DFT results

Task: estimate the transition-state theory on ωB97M-V//r2SCAN+rVV10 result for the reaction Hf(NEtMe)4 → HfC12H32N4(H)* (in which the surface's O-H bond parts, with what it took from the surface in brackets; Hf(NEtMe)4 = tetrakis(ethylmethylamido)hafnium) at a full inhibitor layer of trimethoxy(propyl)silane (bound by Si(nPr)(OMe)3 + H* → SiC5H13O2* + CH4O; 2.5 per nm²), less one molecule per cell, on OH-terminated amorphous HfO2 (6.7 OH nm⁻²) (1.19 nm² surface unit cell, gas-phase pressure of 10 Pa) (remark: not checked against measurements; crowded by its periodic images; one patch of a glass that a learned potential made; with estimated vibrations).
Answer: k_B T² d ln k/dT for the reaction from the adsorbed state at 250 °C 0.27 eV and log₁₀ of the forward reaction rate per surface site (s⁻¹) at 250 °C, back reaction ignored 1.6

Task: estimate the transition-state theory on optB88-vdW//r2SCAN+rVV10 result for the reaction MoOCl4 → MoOCl3* + Cl* on Ru (10-10), bare (0.92 nm² surface unit cell, gas-phase pressure of 10 Pa) (remark: r2SCAN+rVV10 missed its lab check on sticking probabilities; a bond of the adsorbed molecule is much longer than in the gas; its electronic state is in doubt; other bonds change too; r2SCAN+rVV10's magnetism here may be an artefact).
Answer: k_B T² d ln k/dT for the reaction from the adsorbed state at 250 °C 0.14 eV and log10 k_fwd (k_fwd in s⁻¹, adsorbed reactant) at 250 °C 11.3

Q: What does transition-state theory on r2SCAN+rVV10 give for the reaction C6H6N* + H2 → aniline + H* at a full inhibitor layer of aniline (bound by aniline → C6H6N* + H*; 1.4 per nm²) on amorphous SiO2 dried to 1.4 free OH per nm², with strained Si atoms exposed (1.45 nm² surface unit cell, gas-phase pressure of 10 Pa) (remark: this method missed its lab check on layers' densities and losses; a higher saddle may lie on the way; a lower path may exist; one patch of a glass that a learned potential made; the slab has a lower form)?
A: The k_B T² d ln k/dT for the reaction from the adsorbed state at 250 °C is 2.31 eV, the log10(A / s⁻¹) for the reaction from the adsorbed state at 250 °C is 10.8, the log10 k_fwd (k_fwd in s⁻¹, adsorbed reactant) at 250 °C is -11.5, the log10(k_−1/s⁻¹) for the reverse step at 250 °C is -3.4 and the log10 of the reactive uptake coefficient at 250 °C is -24.7.

Q: What does transition-state theory on r2SCAN+rVV10 give for the reaction Ge-H* + B2H6 → Ge-B2H5* + H2 on H-terminated Si0.5Ge0.5(100)-(2×1) (one H per dimer atom) (1.22 nm² surface unit cell, gas-phase pressure of 10 Pa) (remark: this method missed its lab check on sticking probabilities; one random arrangement of the alloy; other bonds change too)?
A: The k_B T² d ln k/dT for the reaction from the adsorbed state at 250 °C is 1.21 eV, the log10(A / s⁻¹) for the reaction from the adsorbed state at 250 °C is 12.1, the log10 k_fwd (k_fwd in s⁻¹, adsorbed reactant) at 250 °C is 0.4, the log10(k_−1/s⁻¹) for the reverse step at 250 °C is -0.8 and the log10 of the reactive uptake coefficient at 250 °C is -13.1.

Task: estimate the transition-state theory on rev-vdW-DF2//r2SCAN+rVV10 result for the reaction MoOCl4 → MoOCl3* + Cl* on OH-terminated amorphous InGaZnO4 (6.9 OH nm⁻²) (1.16 nm² surface unit cell, gas-phase pressure of 10 Pa) (remark: this method missed its lab check on sticking probabilities; a higher saddle may lie on the way; includes a rearrangement of the surface; one patch of a glass that a learned potential made; other bonds change too; the adsorbed molecule has a nearly broken bond; the slab has a lower form).
Answer: k_B T² d ln k/dT for the reaction from the adsorbed state at 250 °C 0.24 eV, log10 k_fwd (k_fwd in s⁻¹, adsorbed reactant) at 250 °C 9.5 and log₁₀ of the forward reaction rate per surface site (s⁻¹) at 250 °C, back reaction ignored 4.2

Task: estimate the transition-state theory on HSE06-D3(BJ)//r2SCAN+rVV10 result for the reaction Ge-H* + aniline → Ge-NHPh* + H2 on H-passivated Ge(100)-2×1 with each dimer atom bonded to one H (1.28 nm² surface unit cell, gas-phase pressure of 10 Pa) (remark: r2SCAN+rVV10 missed its lab check on sticking probabilities; a lower path may exist; with estimated vibrations).
Answer: k_B T² d ln k/dT for the reaction from the adsorbed state at 250 °C 2.00 eV, log10 k_fwd (k_fwd in s⁻¹, adsorbed reactant) at 250 °C -7.8, log10(k_−1/s⁻¹) for the reverse step at 250 °C -3.0 and log10 of the reactive uptake coefficient at 250 °C -20.2

Task: estimate the transition-state theory on rev-vdW-DF2//r2SCAN+rVV10 result for the reaction Al(iBu)3 → Al(iBu)2* + iBu* (Al(iBu)3 = triisobutylaluminium) at a full inhibitor layer of aniline (bound by aniline → C6H6N* + ½ H2; 2.6 per nm²), less one molecule per cell, on Mo (110), bare (1.54 nm² surface unit cell, gas-phase pressure of 10 Pa) (remark: not checked against measurements; with estimated vibrations).
Answer: k_B T² d ln k/dT for the reaction from the adsorbed state at 250 °C 0.29 eV, log10 k_fwd (k_fwd in s⁻¹, adsorbed reactant) at 250 °C 9.1, log10(k_−1/s⁻¹) for the reverse step at 250 °C 8.0 and log₁₀ of the forward reaction rate per surface site (s⁻¹) at 250 °C, back reaction ignored 4.2

Task: estimate the transition-state theory on optB88-vdW//r2SCAN+rVV10 result for the reaction Mo(NtBu)2(NMe2)2 → Mo(NtBu)2(NMe2)* + NMe2* (Mo(NtBu)2(NMe2)2 = bis(tert-butylimido)bis(dimethylamido)molybdenum) at a full inhibitor layer of butanethiol (bound by BuSH → C4H9S* + ½ H2; 6.1 per nm²), less one molecule per cell, on W (110), bare (1.48 nm² surface unit cell, gas-phase pressure of 10 Pa) (remark: not checked against measurements; a surface atom is drawn up, over an unknown barrier; from a constrained structure, not a true saddle; the reference layer relaxed to a lower form; with estimated vibrations).
Answer: k_B T² d ln k/dT for the reaction from the adsorbed state at 250 °C 6.40 eV, log10 k_fwd (k_fwd in s⁻¹, adsorbed reactant) at 250 °C -52.4 and log10 of the reactive uptake coefficient at 250 °C -63.1